Computed values

r2SCAN (VASP) gives Zr on Si's site at the intrinsic stacking fault on (111) in SiC (space group F-43m) (charge 0) a Q$_{Bader}$(Zr), site nearest the fault plane of 2.0 e, a closest zirconium–carbon contact at the position nearest the plane of the fault of 2.112 Å, an off-center displacement of Zr at the site closest to the fault plane of 0.08 Å, a net atomic charge of Zr from Bader analysis, far from the fault of 2.0 e, a shortest Zr–C bond length far from the fault of 2.106 Å and an off-site shift Δr(Zr) at a site remote from the fault of 0.01 Å.